Within AM05, TiTa2Ge2Si4 in C222 is found to have a density of states within about 0.2 eV of the Fermi level of 0.249 states/eV per atom.
ordered Mg0.75Hg0.25Te in P-43m was studied in MACE-MPA-0 (machine-learned potential), where its volume equals 35.3 Å³/atom.
Within SOGGA, BaSrTa4O12 in P2/m is found to have an elastic Debye temperature of 394.1 K.
Y2NiZn in P4/mmm (on the lattice of Y2AuZn) was studied in WC, where its density of states within about 0.2 eV of the Fermi level equals 0.668 states/eV per atom and its mean Fermi velocity equals 4.472 10⁵ m/s.
Within r2SCAN, IrCoNi2Si2 in P4mm (constrained to the IrPdNi2Si2 lattice) is found to have a mean distance to the nearest neighbour of 2.331 Å and a mean distance from the Co site to its 13 nearest neighbours of 2.733 Å.
ScGa5N6 in P-4m2 (constrained to the ScAl5N6 lattice) was studied in HSE06, where its computed band gap equals 3.47 eV.
BaCaCdSb2 in Cmc2_1 was studied in HSE06, where its computed smallest direct gap equals 1.086 eV.
Within PBEsol+U, CuBiO2 in C2/m (remark: doubtful) is found to have a hole mass (harmonic mean over directions) of 2.396 m_e.
Within r²SCAN+D3(BJ)-ATM, Zn2PBr in I-42d (remark: without LO-TO splitting) is found to have a highest zone-center phonon of 417 cm-1.
Within PET-OMat-S (machine-learned potential), CsCl-type MnPd ((110) biaxial strain, ε∥ = +2%, ε⊥ = 0) (remark: not the ground state; without LO-TO splitting) is found to have a highest zone-center phonon of 183 cm-1.
Within optB86b-vdW, CdHg3O4 in Pm (+1% biaxial strain in the (010) plane) is found to have an energy relative to the unstrained cell of 1.116 meV/atom and a mean in-plane stress, positive in tension of 1.236 GPa.
SnZn4Se5 in I-4 was studied in PBEsol, where its lowest optical phonon at the zone centre (negative if imaginary) equals 48.73 cm⁻¹, its mean electronic relative permittivity equals 8.652 and its long-wavelength refractive index (mean over directions) equals 2.942.
Within mBJ, GaAlB2N4 in Amm2 (remark: doubtful) is found to have an electron effective mass of 0.59 m_e.
Ba3In2O5Se in P4/mmm was studied in HSE12s, where its computed band gap equals 1.62 eV.
Within PBEsol+DMFT, HfZrRh2P2 in R3m is found to have a largest lasting moment of a d shell in the paramagnet of 0.039 μB and a largest instantaneous moment of a d shell of 1.194 μB.
FrScS2 in P63/mmc was studied in r2SCAN, where its computed smallest direct gap equals 2.585 eV.
Within r²SCAN+D3(BJ), InAlS3 in R3m (+2.25% equibiaxial strain in (0001)) is found to have a strain normal to the (0001) plane of -2.097 %.
VS2 (vanadium disulfide) in R-3m (constrained to the TaS2 lattice) was studied in rVV10, where its lowest optical phonon at the zone centre (negative if imaginary) equals -106.0 cm⁻¹.
AuZn2AlTe4 in I-42m was studied in PET-OMat-S (machine-learned potential), where its elastic constant C44 equals 26.61 GPa, its Poisson's ratio (Hill average) equals 0.310, its longitudinal speed of sound in a polycrystal equals 3.445 km/s, its transverse speed of sound in a polycrystal equals 1.806 km/s and its elastic Debye temperature equals 193.1 K.
Within mBEEF, CuCo5 in P-62m is found to have a density of states within about 0.2 eV of the Fermi level of 0.615 states/eV per atom, a spin polarisation near the Fermi level of -57.77 % and a largest spin moment on one atom of 1.818 μB.
Li2NaInCl6 in R3 was studied in GW (G0W0 from LDA), where its computed smallest direct gap equals 6.185 eV.
Within PBEsol+DMFT, Ti3Pt2PdGa2Al in Amm2 is found to have a largest lasting moment of a d shell in the paramagnet of 0.283 μB, a largest instantaneous moment of a d shell of 1.622 μB and a mass enhancement of the quasiparticles of 1.287.
Within GLLB-SC, CaBe2As2 in P-3m1 is found to have a computed band gap of 1.44 eV.
Within HSE06, VPtGa2 in P4/mmm is found to have a formation energy of -0.45 eV/atom.